## (V_O + N) near the interface of β-Ga₂O₃(2̄01) with overlying amorphous SiO₂, 1.0 Å into the β-Ga2O3 from interface 1
HISS results
remark: one site in one model; the passivant doesn't stay bonded at the defect; includes a wider rearrangement of the stack; the same calculation in HSE06 missed its lab check
defect transition energy (+5/+4) measured upward from the top of the β-Ga₂O₃ valence band: 1.44 eV
defect transition energy (+4/-1) measured upward from the top of the β-Ga₂O₃ valence band: 2.50 eV

## initially bare Ta(110), after adsorbing 1.1 O per nm², 0.92 nm² cell
r2SCAN+rVV10 results
remark: from a provisional projection
mean ICOHP per O-Ta bond, added O with 3 Ta neighbors: -4.77 eV
mean BO(O–Ta) by ICOBI, added O bonded to 3 Ta: 0.59